Calculated properties

We ran HISS on AgIn2Au (space group I4mm) and found that its calculated band gap is 0.00 eV. We ran HISS on ZnAl2SeS3 (space group Cm) and found that its calculated band gap is 4.03 eV. We ran hybrid DFT (HSE06) on MnRuCoAl (space group F-43m, #216) and found that its calculated band gap is 0.00 eV. When HgPbSe2 (space group P-4m2, #115) (under biaxial strain of +3% in the (110) plane) is calculated with mBEEF, the calculated band gap is 0.35 eV. When SiSSe (space group Cmmm, #65) (8 GPa) is calculated with rev-vdW-DF2, the calculated band gap is 1.16 eV. When MgRuIrGe (space group F-43m, #216) is calculated with DFT (LDA), the calculated band gap is 0.00 eV. When PbSnS3 (space group C2/m, #12) (using the BaSnS3 cell parameters) is calculated with HSEsol, the calculated band gap is 1.17 eV. In experiments on unstrained PbSnS3 (orthorhombic, Pnma), the band gap is 1.05 eV. When Bi2O2Te (space group I4/mmm, #139) is calculated with r2SCAN+D3(BJ)-ATM, the calculated band gap is 0.17 eV. When MnP-type NiSi is calculated with rev-vdW-DF2, the calculated band gap is 0.00 eV. Measurements on it find a band gap of 0 eV (metallic, no gap). We ran DFT (r2SCAN) on ZrMo2C (space group P6_3/mmc, #194) and found that its calculated band gap is 0.00 eV. When CsScS2 (space group P6_3/mmc, #194) is calculated with DD-r2SCANH, the calculated band gap is 3.24 eV. When InAlSe2 (space group Pnma, #62) is calculated with HSE12, the calculated band gap is 1.47 eV. When InAl3PAs3 (space group Pmm2, #25) (4 GPa) is calculated with evGW@r2SCAN, the calculated band gap is 2.05 eV. We ran r2SCAN+SOC on Pd3Au (space group I4/mmm, #139) (2 GPa) and found that its calculated band gap is 0.00 eV. We ran DD-PBE0 on Sc3InS6 (space group R3, #146) and found that its calculated band gap is 2.30 eV. When C15 HfNi2 is calculated with DFT (r2SCAN), the calculated band gap is 0.00 eV.